Na5HCl4 (R-3m) was studied in DFT-PBEsol, where its volume equals 20.7 Å³ per atom. BaSrAgCuO4 (Pmmm) was studied in DFT-r2SCAN, where its volume equals 15.0 Å³ per atom. Within DFT-r2SCAN, Nb2Sn (I4/mmm) is found to have a volume of 19.1 Å³ per atom. Within N12, RbKTlFeO4 (I-4) (remark: not the ground state) is found to have a volume of 18.3 Å³ per atom. Within HISS, ScPd6PbGe (P-6) is found to have a volume of 16.4 Å³ per atom. Within DFT-r2SCAN, Pu2AsP (P4/mmm) is found to have a volume of 24.6 Å³ per atom. Within PET-MAD-S 1.6 (machine-learned potential), CaPb2 (Pnma) is found to have a volume of 30.8 Å³ per atom. BaAg2VSeS3 (P1) was studied in DFT-PBEsol, where its volume equals 23.1 Å³ per atom.